First-principles data

Formula	Symmetry	Theory	Remark	Result
VO	Cmcm	r2SCAN+U	without scattering by spins	BTE-calculated LTC along the a axis at room temperature using r2SCAN+U 40.74 W/(m·K); lattice contribution to the thermal conductivity along b at room temperature (Peierls–Boltzmann equation, r2SCAN with a Hubbard U correction) 33.55 W/(m·K); c-axis lattice thermal conductivity at room temperature from the Boltzmann transport equation with r2SCAN+U 31.60 W/(m·K); phonon thermal conductivity κph in the direction where it is highest, from the Boltzmann equation with r2SCAN+U at room temperature 40.74 W/(m·K); average lattice thermal conductivity of the isotopically pure crystal at room temperature (BTE, r2SCAN+U) 35.32 W/(m·K)
Mg₂FeGaAl₂O₈	P222₁	r2SCAN+U	without scattering by spins	BTE-calculated LTC along the a axis at room temperature using r2SCAN+U 18.07 W/(m·K); lattice contribution to the thermal conductivity along b at room temperature (Peierls–Boltzmann equation, r2SCAN with a Hubbard U correction) 20.25 W/(m·K); c-axis lattice thermal conductivity at room temperature from the Boltzmann transport equation with r2SCAN+U 21.41 W/(m·K); phonon thermal conductivity κph in the direction where it is highest, from the Boltzmann equation with r2SCAN+U at room temperature 21.41 W/(m·K); average lattice thermal conductivity of the isotopically pure crystal at room temperature (BTE, r2SCAN+U) 20.14 W/(m·K)
BiNiO₃	P1̄	r2SCAN+U	without scattering by spins	BTE-calculated LTC along the a axis at room temperature using r2SCAN+U 3.51 W/(m·K); lattice contribution to the thermal conductivity along b at room temperature (Peierls–Boltzmann equation, r2SCAN with a Hubbard U correction) 2.98 W/(m·K); c-axis lattice thermal conductivity at room temperature from the Boltzmann transport equation with r2SCAN+U 3.04 W/(m·K); phonon thermal conductivity κph in the direction where it is highest, from the Boltzmann equation with r2SCAN+U at room temperature 3.86 W/(m·K); average lattice thermal conductivity of the isotopically pure crystal at room temperature (BTE, r2SCAN+U) 3.19 W/(m·K)
BaCu₁₄O₈	C2/c	r2SCAN+U	-	BTE-calculated LTC along the a axis at room temperature using r2SCAN+U 0.64 W/(m·K); lattice contribution to the thermal conductivity along b at room temperature (Peierls–Boltzmann equation, r2SCAN with a Hubbard U correction) 0.77 W/(m·K); c-axis lattice thermal conductivity at room temperature from the Boltzmann transport equation with r2SCAN+U 0.91 W/(m·K); phonon thermal conductivity κph in the direction where it is highest, from the Boltzmann equation with r2SCAN+U at room temperature 0.91 W/(m·K); thermal-conductivity-weighted median phonon mean free path Λ50 at room temperature (Boltzmann transport, r2SCAN with Hubbard U) 2.5 nm; average lattice thermal conductivity of the isotopically pure crystal at room temperature (BTE, r2SCAN+U) 0.77 W/(m·K)
WBO₃	P6₃/m	r2SCAN+U	without scattering by spins	BTE-calculated LTC along the a axis at room temperature using r2SCAN+U 15.51 W/(m·K); lattice contribution to the thermal conductivity along b at room temperature (Peierls–Boltzmann equation, r2SCAN with a Hubbard U correction) 15.51 W/(m·K); c-axis lattice thermal conductivity at room temperature from the Boltzmann transport equation with r2SCAN+U 26.68 W/(m·K); phonon thermal conductivity κph in the direction where it is highest, from the Boltzmann equation with r2SCAN+U at room temperature 26.68 W/(m·K); average lattice thermal conductivity of the isotopically pure crystal at room temperature (BTE, r2SCAN+U) 19.58 W/(m·K)
WO₂F	C2/c	r2SCAN+U	without scattering by spins	BTE-calculated LTC along the a axis at room temperature using r2SCAN+U 10.90 W/(m·K); lattice contribution to the thermal conductivity along b at room temperature (Peierls–Boltzmann equation, r2SCAN with a Hubbard U correction) 12.57 W/(m·K); c-axis lattice thermal conductivity at room temperature from the Boltzmann transport equation with r2SCAN+U 12.89 W/(m·K); phonon thermal conductivity κph in the direction where it is highest, from the Boltzmann equation with r2SCAN+U at room temperature 12.89 W/(m·K); average lattice thermal conductivity of the isotopically pure crystal at room temperature (BTE, r2SCAN+U) 11.88 W/(m·K)
Lu3BiMo2O12	P2	r2SCAN+U	-	BTE-calculated LTC along the a axis at room temperature using r2SCAN+U 1.71 W/(m·K); lattice contribution to the thermal conductivity along b at room temperature (Peierls–Boltzmann equation, r2SCAN with a Hubbard U correction) 1.82 W/(m·K); c-axis lattice thermal conductivity at room temperature from the Boltzmann transport equation with r2SCAN+U 1.68 W/(m·K); phonon thermal conductivity κph in the direction where it is highest, from the Boltzmann equation with r2SCAN+U at room temperature 1.83 W/(m·K); thermal-conductivity-weighted median phonon mean free path Λ50 at room temperature (Boltzmann transport, r2SCAN with Hubbard U) 23.4 nm; average lattice thermal conductivity of the isotopically pure crystal at room temperature (BTE, r2SCAN+U) 1.71 W/(m·K)
TlCuO	P2₁/m	r2SCAN+U+rVV10	-	BTE-calculated LTC along the a axis at room temperature using r2SCAN+U 0.91 W/(m·K); lattice contribution to the thermal conductivity along b at room temperature (Peierls–Boltzmann equation, r2SCAN with a Hubbard U correction) 0.80 W/(m·K); c-axis lattice thermal conductivity at room temperature from the Boltzmann transport equation with r2SCAN+U 0.65 W/(m·K); four-phonon contribution to the total scattering rate of heat-carrying phonons at room temperature (BTE, r2SCAN+U) 16.6 %; thermal-conductivity-weighted median phonon mean free path Λ50 at room temperature (Boltzmann transport, r2SCAN with Hubbard U) 10.2 nm; average lattice thermal conductivity of the isotopically pure crystal at room temperature (BTE, r2SCAN+U) 0.75 W/(m·K)
MgMnF₄	P2₁/c	r2SCAN+U	without scattering by spins	BTE-calculated LTC along the a axis at room temperature using r2SCAN+U 6.16 W/(m·K); lattice contribution to the thermal conductivity along b at room temperature (Peierls–Boltzmann equation, r2SCAN with a Hubbard U correction) 5.82 W/(m·K); c-axis lattice thermal conductivity at room temperature from the Boltzmann transport equation with r2SCAN+U 6.98 W/(m·K); phonon thermal conductivity κph in the direction where it is highest, from the Boltzmann equation with r2SCAN+U at room temperature 7.91 W/(m·K); average lattice thermal conductivity of the isotopically pure crystal at room temperature (BTE, r2SCAN+U) 6.55 W/(m·K)
Cu₅MgO₈	I4̄m2	r2SCAN+U	without scattering by spins	BTE-calculated LTC along the a axis at room temperature using r2SCAN+U 14.44 W/(m·K); lattice contribution to the thermal conductivity along b at room temperature (Peierls–Boltzmann equation, r2SCAN with a Hubbard U correction) 14.44 W/(m·K); c-axis lattice thermal conductivity at room temperature from the Boltzmann transport equation with r2SCAN+U 12.15 W/(m·K); phonon thermal conductivity κph in the direction where it is highest, from the Boltzmann equation with r2SCAN+U at room temperature 14.44 W/(m·K); average lattice thermal conductivity of the isotopically pure crystal at room temperature (BTE, r2SCAN+U) 13.81 W/(m·K)
KFePtO₄	Pnma	r2SCAN+U	without scattering by spins	BTE-calculated LTC along the a axis at room temperature using r2SCAN+U 1.03 W/(m·K); lattice contribution to the thermal conductivity along b at room temperature (Peierls–Boltzmann equation, r2SCAN with a Hubbard U correction) 19.92 W/(m·K); c-axis lattice thermal conductivity at room temperature from the Boltzmann transport equation with r2SCAN+U 4.49 W/(m·K); phonon thermal conductivity κph in the direction where it is highest, from the Boltzmann equation with r2SCAN+U at room temperature 19.92 W/(m·K); average lattice thermal conductivity of the isotopically pure crystal at room temperature (BTE, r2SCAN+U) 8.58 W/(m·K)
Mg₂FeSbO₆	R3	r2SCAN+U	without scattering by spins	BTE-calculated LTC along the a axis at room temperature using r2SCAN+U 11.95 W/(m·K); lattice contribution to the thermal conductivity along b at room temperature (Peierls–Boltzmann equation, r2SCAN with a Hubbard U correction) 11.95 W/(m·K); c-axis lattice thermal conductivity at room temperature from the Boltzmann transport equation with r2SCAN+U 12.90 W/(m·K); phonon thermal conductivity κph in the direction where it is highest, from the Boltzmann equation with r2SCAN+U at room temperature 12.90 W/(m·K); average lattice thermal conductivity of the isotopically pure crystal at room temperature (BTE, r2SCAN+U) 12.36 W/(m·K)
ZnNiP₂O₇	P2₁/c	r2SCAN+U	without scattering by spins	BTE-calculated LTC along the a axis at room temperature using r2SCAN+U 4.05 W/(m·K); lattice contribution to the thermal conductivity along b at room temperature (Peierls–Boltzmann equation, r2SCAN with a Hubbard U correction) 3.13 W/(m·K); c-axis lattice thermal conductivity at room temperature from the Boltzmann transport equation with r2SCAN+U 3.96 W/(m·K); phonon thermal conductivity κph in the direction where it is highest, from the Boltzmann equation with r2SCAN+U at room temperature 4.49 W/(m·K); average lattice thermal conductivity of the isotopically pure crystal at room temperature (BTE, r2SCAN+U) 3.52 W/(m·K)